Simulation summary

Crystal	System	Method	Remark	Shift of the vacuum level from the unmodified surface (against the potential deep in the slab) [eV]
hydroxylated monoclinic HfO2(001), with 7.6 bridging OH per nm², after adsorbing 0.9 HF per nm²	1.05 nm² cell	RPBE//r2SCAN+rVV10	-	-0.25
surface formed by adsorbing HF on bare rutile TiO$_2$(110) at an areal density of 5.2 nm⁻²	1.15 nm² slab cell	RPBE//r2SCAN+rVV10	a rebuilt layer, which a real surface needn't reach; sensitive to the slab's thickness	-0.03
rearranged model of F-containing a-SiO$_2$ with O replaced at an areal density of 2.8 nm⁻² by 2 F per O	1.45 nm² slab cell	rev-vdW-DF2//r2SCAN+rVV10	one patch of a glass that a learned potential made	0.03
Si(111), with one H on each top Si atom, after adsorbing 1.7 HF per nm²	1.15 nm² cell	rev-vdW-DF2//r2SCAN+rVV10	a rebuilt layer, which a real surface needn't reach; r2SCAN+rVV10 missed its lab check on level shifts	0.25
β-Si$_3$N$_4$(0001) terminated by 6.0 OH and 6.0 NH per nm², after substitution of 4.0 OH per nm² by F	1.50 nm² slab cell	r2SCAN+rVV10	the starting surface has a lower form	-0.26
previously bare (111) facet of bixbyite-phase In$_2$O$_3$ on which O atoms at an areal density of 1.7 nm⁻² have each been replaced with 2 Br	1.78 nm² slab cell	rev-vdW-DF2//r2SCAN+rVV10	-	0.41
pristine monoclinic ZrO$_2$(-111) slab after swapping 6.8 O atoms per nm² for 2 Br atoms each	1.33 nm² slab cell	RPBE//r2SCAN+rVV10	a rebuilt layer, which a real surface needn't reach	1.37
hydroxylated β-Ga2O3(010), with 5.8 terminal OH and 5.8 bridging OH per nm², after replacing 0.7 OH per nm² by F	1.37 nm² cell	RPBE//r2SCAN+rVV10	-	0.25
AlN(10-10), with one NH2 on each top Al and one H on each top N, after adsorbing 4.3 HF per nm²	0.93 nm² slab cell	rev-vdW-DF2//r2SCAN+rVV10	-	-0.31
a rearranged form of fluorinated wurtzite ZnO(10-10), with F, after replacing 0.7 O per nm² by 2 F each	1.34 nm² cell	RPBE//r2SCAN+rVV10	a rebuilt layer, which a real surface needn't reach	-0.16
initially bare Si0.5Ge0.5(100), with buckled dimers (p(2×2)), after adsorbing 3.3 F per nm²	1.23 nm² slab cell	RPBE//r2SCAN+rVV10	one random arrangement of the alloy; r2SCAN+rVV10 missed its lab check on level shifts	0.71
initially bare α-Al2O3(0001), after replacing 5.1 O per nm² by 2 Br each	1.37 nm² cell	r2SCAN+rVV10	a rebuilt layer, which a real surface needn't reach	3.22